Computed values

With r²SCAN, we obtain for LaMgZn2Ge2 in No. 164 a field gradient Vzz (Ge) of -3.13 ×10²¹ V/m², a field gradient's asymmetry (Ge) of 0.00, a quadrupole coupling size (Ge) of 14.8 MHz and a highest NQR line (Ge) of 2.47 MHz.
Calculations on YScPt2 in No. 11 with r²SCAN yield a field gradient Vzz (Y) of -1.38 ×10²¹ V/m², a field gradient's asymmetry (Y) of 0.75, a field gradient Vzz (Sc) of 2.40 ×10²¹ V/m², a field gradient's asymmetry (Sc) of 0.00, a quadrupole coupling size (Sc) of 12.8 MHz and a highest NQR line (Sc) of 2.74 MHz.
Calculations on Ba(ClO4)2 in No. 70 with r²SCAN yield a field gradient Vzz (Ba) of -1.73 ×10²¹ V/m², a field gradient's asymmetry (Ba) of 0.07, a quadrupole coupling size (Ba) of 9.89 MHz, a highest NQR line (Ba) of 4.95 MHz, a field gradient Vzz (Cl) of -1.15 ×10²¹ V/m² and a field gradient's asymmetry (Cl) of 0.35.
With r²SCAN, we obtain for YTiIrO6 in No. 15 a field gradient Vzz (Y) of -4.35 ×10²¹ V/m², a field gradient's asymmetry (Y) of 0.54, a field gradient Vzz (Ti) of -2.70 ×10²¹ V/m², a field gradient's asymmetry (Ti) of 0.04, a quadrupole coupling size (Ti) of 16.1 MHz and a highest NQR line (Ti) of 3.46 MHz.
Calculations on Mg2Rh4AlGe in No. 123 with r²SCAN yield a field gradient Vzz (Ge) of 0.47 ×10²¹ V/m², a field gradient's asymmetry (Ge) of 0.00, a quadrupole coupling size (Ge) of 2.21 MHz and a highest NQR line (Ge) of 0.368 MHz.
With r²SCAN, we obtain for Pu2RhCu3 in No. 166 a field gradient Vzz (Rh) of -9.13 ×10²¹ V/m², a field gradient's asymmetry (Rh) of 0.19, a field gradient Vzz (Cu) of -4.21 ×10²¹ V/m², a field gradient's asymmetry (Cu) of 0.23, a quadrupole coupling size (Cu) of 22.4 MHz and a highest NQR line (Cu) of 11.3 MHz.
Calculations on Au5Ge2Te7 in C2 with r²SCAN+rVV10 yield a field gradient Vzz (Ge) of 3.68 ×10²¹ V/m², a field gradient's asymmetry (Ge) of 0.28, a quadrupole coupling size (Ge) of 17.4 MHz and a highest NQR line (Ge) of 2.89 MHz.
With r²SCAN, we obtain for ScHf3Zn4 in Pmmm a field gradient Vzz (Sc) of 1.70 ×10²¹ V/m², a field gradient's asymmetry (Sc) of 0.41, a quadrupole coupling size (Sc) of 9.03 MHz and a highest NQR line (Sc) of 1.90 MHz.
Calculations on Pb2ZrTiO6 in No. 107 with r²SCAN yield a field gradient Vzz (Pb) of -4.51 ×10²¹ V/m², a field gradient's asymmetry (Pb) of 0.58, a field gradient Vzz (Zr) of 3.79 ×10²¹ V/m², a field gradient's asymmetry (Zr) of 0.00, a quadrupole coupling size (Zr) of 16.1 MHz and a highest NQR line (Zr) of 4.83 MHz.
With r²SCAN, we obtain for Li3BN2 in I41/amd a field gradient Vzz (B) of -3.53 ×10²¹ V/m², a field gradient's asymmetry (B) of 0.01, a quadrupole coupling size (B) of 3.46 MHz, a highest NQR line (B) of 1.73 MHz, a field gradient Vzz (N) of 1.07 ×10²¹ V/m² and a field gradient's asymmetry (N) of 0.04.
With r²SCAN+rVV10, we obtain for C19H19FeN in No. 4 a field gradient Vzz (N) of -8.45 ×10²¹ V/m², a field gradient's asymmetry (N) of 0.21, a quadrupole coupling size (N) of 4.18 MHz, a highest NQR line (N) of 3.35 MHz, a field gradient Vzz (Fe) of 11.1 ×10²¹ V/m² and a field gradient's asymmetry (Fe) of 0.10.
With r²SCAN, we obtain for Na2Li3AuO4 in No. 12 a field gradient Vzz (Na) of -2.16 ×10²¹ V/m², a field gradient's asymmetry (Na) of 0.26, a quadrupole coupling size (Na) of 5.44 MHz, a highest NQR line (Na) of 2.75 MHz, a field gradient Vzz (O) of 13.1 ×10²¹ V/m² and a field gradient's asymmetry (O) of 0.15.
Calculations on KNiUS3 in No. 63 with r²SCAN yield a field gradient Vzz (K) of -0.74 ×10²¹ V/m², a field gradient's asymmetry (K) of 0.47, a quadrupole coupling size (K) of 1.07 MHz, a highest NQR line (K) of 0.556 MHz, a field gradient Vzz (Ni) of -4.83 ×10²¹ V/m² and a field gradient's asymmetry (Ni) of 0.58.
With r²SCAN+U, we obtain for EuUO3 in No. 62 a field gradient Vzz (Eu) of -14.3 ×10²¹ V/m², a field gradient's asymmetry (Eu) of 0.55, a quadrupole coupling size (Eu) of 313 MHz and a highest NQR line (Eu) of 89.2 MHz.
With r²SCAN+rVV10, we obtain for C7H5AgN4 in No. 14 a field gradient Vzz (Ag) of 15.3 ×10²¹ V/m² and a field gradient's asymmetry (Ag) of 0.37.
Calculations on α-BaCaAlF7 with r²SCAN yield a field gradient Vzz (Ba) of 8.14 ×10²¹ V/m², a field gradient's asymmetry (Ba) of 0.62, a quadrupole coupling size (Ba) of 46.4 MHz, a highest NQR line (Ba) of 24.7 MHz, a field gradient Vzz (Al) of -0.30 ×10²¹ V/m² and a field gradient's asymmetry (Al) of 0.67.
With r²SCAN+rVV10, we obtain for BiTeCl in No. 186 a field gradient Vzz (Bi) of -0.36 ×10²¹ V/m², a field gradient's asymmetry (Bi) of 0.00, a quadrupole coupling size (Bi) of 3.67 MHz, a highest NQR line (Bi) of 0.611 MHz, a field gradient Vzz (Te) of -6.22 ×10²¹ V/m² and a field gradient's asymmetry (Te) of 0.00.
Calculations on RbAgLaBr5 in No. 15 with r²SCAN+rVV10 yield a field gradient Vzz (Rb) of 3.23 ×10²¹ V/m², a field gradient's asymmetry (Rb) of 0.99, a quadrupole coupling size (Rb) of 10.4 MHz, a highest NQR line (Rb) of 6.00 MHz, a field gradient Vzz (Ag) of -3.17 ×10²¹ V/m² and a field gradient's asymmetry (Ag) of 0.60.
Calculations on C16H12O2S2 in No. 14 with r²SCAN+rVV10 yield a field gradient Vzz (O) of 17.4 ×10²¹ V/m², a field gradient's asymmetry (O) of 0.72, a quadrupole coupling size (O) of 10.8 MHz, a highest NQR line (O) of 2.99 MHz, a field gradient Vzz (S) of 18.5 ×10²¹ V/m² and a field gradient's asymmetry (S) of 0.97.
Calculations on BaAu3In3 in Pmmn with r²SCAN yield a field gradient Vzz (Ba) of -1.76 ×10²¹ V/m², a field gradient's asymmetry (Ba) of 0.23, a quadrupole coupling size (Ba) of 10.0 MHz and a highest NQR line (Ba) of 5.06 MHz.
With r²SCAN+rVV10, we obtain for C8H9N3O in P-1 a field gradient Vzz (O) of -13.6 ×10²¹ V/m², a field gradient's asymmetry (O) of 0.51, a quadrupole coupling size (O) of 8.43 MHz and a highest NQR line (O) of 2.42 MHz.
With r²SCAN, we obtain for RaGd2PtO5 in No. 127 a field gradient Vzz (Ra) of -16.8 ×10²¹ V/m², a field gradient's asymmetry (Ra) of 0.00, a field gradient Vzz (Gd) of 11.7 ×10²¹ V/m², a field gradient's asymmetry (Gd) of 0.17, a quadrupole coupling size (Gd) of 360 MHz and a highest NQR line (Gd) of 181 MHz.
With r²SCAN, we obtain for Au6GaAl2 in No. 15 a field gradient Vzz (Ga) of 6.21 ×10²¹ V/m², a field gradient's asymmetry (Ga) of 0.83, a quadrupole coupling size (Ga) of 25.7 MHz, a highest NQR line (Ga) of 14.2 MHz, a field gradient Vzz (Al) of 2.02 ×10²¹ V/m² and a field gradient's asymmetry (Al) of 0.58.
With r²SCAN+rVV10, we obtain for C4H7ClN2Na2O4S in No. 74 a field gradient Vzz (Cl) of 2.03 ×10²¹ V/m², a field gradient's asymmetry (Cl) of 0.10, a quadrupole coupling size (Cl) of 4.02 MHz and a highest NQR line (Cl) of 2.01 MHz.